{"compound": "Zr2NiGe2", "space_group": "C2/m", "system": "(001) surface", "method": "RPA, on RPBE's structures", "RPA adsorption energy of CO [eV]": -1.05}